DFT results

We ran DFT-r2SCAN on HfNb2WO10 (No. 99) and found that its minimum optical phonon frequency ω_min at the Γ point (imaginary modes negative) is -30.97 cm⁻¹.